Computed values

α-cristobalite SiO$_{2}$(101) at a single-silanol coverage of 4.9 groups/nm², etch step (*O)3Si(SH) + H2O(g) → (*O)2Si(OH)(SH) + *OH (H2O breaking the Si-O back bond), cell area 1.63 nm²; rev-vdW-DF2//r²SCAN+rVV10 (remark: not checked against measurements); ΔE$_{ads}$ prior to reaction (< 0 when bound) -0.69 eV